Computed values

[rev-vdW-DF2] adsorbed OH on the Al/Co-terminated (110) surface of CoAl, supercell area of 0.91 nm² (remark: not checked against measurements; the surface itself rearranges; lies above a mixture of thinner and denser layers in rev-vdW-DF2): mean formation energy per adsorbate at 11.0 per nm², against H2O(g) and H2(g) = -0.84 eV
[LAK on r2SCAN geometries] a-InGaZnO (In:Ga:Zn = 1:3:2), O atom (neighbours Ga at 1.86 Å (which has 4 O), Zn at 1.89 Å (3 O), Ga at 1.99 Å (5 O); 2.43 Å from the defect) at interstitial H (charge 0; as H on metal; nearest metals Zn at 1.7 Å, Zn at 1.9 Å, Zn at 2.7 Å, In at 2.8 Å and Zn at 2.8 Å) (remark: a learned potential made the glass; this form is never the stable one in HSE06): A_iso(¹⁷O) = -26.5 MHz, ¹⁷O hyperfine principal value (smallest in magnitude) = -9.7 MHz, intermediate-magnitude principal value of the ¹⁷O hyperfine tensor = -10.0 MHz, principal ¹⁷O hyperfine coupling constant of largest magnitude = -59.9 MHz